Simulation summary

SevenNet-0 (machine-learned potential) predicts that Y3RhPd2InSn2 [Amm2] (remark: doubtful: it relaxed to a cell whose proportions differ from the given one's by over 8%) has an E_form of -0.9 eV atom⁻¹.
rVV10 gives a 2D sheet of nickel phosphorus triselenide (NiPSe3) [C2/m] (1 layer) (remark: not the ground state) an E_form of 0.0 eV atom⁻¹.
AM05 gives Pt4NiAl2Co3 [Amm2] (remark: doubtful: it includes the strain energy of another functional's geometry) an E_form of -0.4 eV atom⁻¹.
vdW-DF2 predicts that AgCu9 [P4/mmm] (remark: doubtful: it includes the strain energy of another functional's geometry) has an E_form of 0.1 eV atom⁻¹.
SevenNet-l3i5 (machine-learned potential) predicts that ordered SnTe0.75Se0.25 [Pm-3m] has an E_form of -0.3 eV atom⁻¹.
r²SCAN gives ZrNb2MoN4 [P3m1] an E_form of -1.2 eV atom⁻¹.
PBEsol predicts that Zr2CoGe [P21/m] has an E_form of -0.7 eV atom⁻¹.
PET-OMAD-S (machine-learned potential) predicts that Sc2AgAuAl2 [P3] has an E_form of -0.6 eV atom⁻¹.
mBEEF gives VRh [P2/m] (remark: doubtful: it includes the strain energy of another functional's geometry) an E_form of -0.5 eV atom⁻¹.
PBEsol predicts that Nb2V2CN3 [P3m1] has an E_form of -1.0 eV atom⁻¹.
optPBE-vdW predicts that Y5Sc3As4P4 [C2/m] has an E_form of -1.6 eV atom⁻¹.
LDA gives Ga2AlP3 [C222] (remark: doubtful: it includes the strain energy of another functional's geometry) an E_form of -0.5 eV atom⁻¹.
LDA gives NbW3Al2N6 [R3] (remark: doubtful: it includes the strain energy of another functional's geometry) an E_form of -1.1 eV atom⁻¹.
PET-OMat-S (machine-learned potential) predicts that Mg2InAsN4 [Pmn2_1] has an E_form of -0.4 eV atom⁻¹.
HSE06 gives Sc3AsS2 [P-3m1] (remark: doubtful: it includes the strain energy of another functional's geometry) an E_form of -1.9 eV atom⁻¹.
As measured, La2Al2O6 (R-3c) has a formation enthalpy of -3588 kJ/mol (298 K). HSE06 gives lanthanum aluminium oxide (LaAlO3) [Imma] an E_form of -3.4 eV atom⁻¹.